Simulation summary

Within r²SCAN+rVV10//rev-vdW-DF2, the reaction CH3CH2OH* → CH3CHOH* + H* on Mo(110) precovered with 1.7 C6H6 per nm² (1.75 nm² cell) (remark: the same calculation in rev-vdW-DF2 missed its lab check on clean surfaces' barriers; any barrier to entering the layer is left out) is found to have a transition-state energy relative to the gas-phase reactant of -0.23 eV.

Within rev-vdW-DF2, the reaction Rh(acac)(cod)* → Rh(acac)* + cod* on Rh(111) precovered with 5.1 O per nm² (1.57 nm² cell, acac: acetylacetonate, cod: 1,5-cyclooctadiene) (remark: this method missed its lab check on clean surfaces' barriers; the barrier may be far too high, as the path may not begin at the reactant's lowest pose; any barrier to entering the layer is left out; only an estimate, as no saddle converged) is found to have a transition-state energy relative to the gas-phase reactant of 0.13 eV.

adsorbed Ir(acac)3 → adsorbed Ir(CH3C(O)CC(CH3)O)(acac)2 + adsorbed H on Ir(211) pre-covered by H at 5.5 nm⁻² (1.82 nm² cell, acac: acetylacetonate) was studied in RPBE//rev-vdW-DF2 (remark: any barrier to entering the layer is left out), where its transition-state energy relative to the gas-phase reactant equals 2.12 eV.

Within optB88-vdW//rev-vdW-DF2, the formation of 2 O* from surface-bound O2 on the (0001) facet of Ru with PF3 already adsorbed at an areal density of 2.9 nm⁻² (surface cell area 1.02 nm²) (remark: the same calculation in rev-vdW-DF2 missed its lab check on clean surfaces' barriers; any barrier to entering the layer is left out; the saddle is mainly another motion than the bond's breaking) is found to have a transition-state energy relative to the gas-phase reactant of -2.08 eV.

Within RPBE//rev-vdW-DF2, the elementary step *SiH3Cl → *SiH2Cl + *H on Si-terminated C54-TiSi2(111) in the presence of 10.3 preadsorbed CH3 per nm² (surface cell area 1.36 nm²) (remark: the layer has a lower arrangement that the search missed; the surface itself rearranges; counts from the reactant's rearranged layer; the top may be too high, as its layer is in a higher form than the reactant's; may include a further rebuilding of the surface; the barrier may be too low, as DFT didn't follow the whole path) is found to have a transition-state energy relative to the gas-phase reactant of 3.17 eV.